Calculated properties

Calculations on InAl3N4 (P3m1, trigonal) with GW (G₀W₀@LDA) yield a computed lowest direct bandgap of 2.629 eV.